DFT results

[Te(C2H3O2)(OH)3(H2O)2] dissolved in water, octahedral, singlet, ligand bound by 1 carboxyl O; ligand, in any protonation state: acetate | B3LYP-D4/C-PCM with 12 explicit outer waters | average Te–O(carboxyl) bond length 2.607 Å | d_avg(Te–OH) 1.969 Å | average Te–OH₂ bond length 2.711 Å | no. of H-bonds donated to outer H₂O 6 | number of hydrogen bonds donated to the solute by outer-shell water molecules 7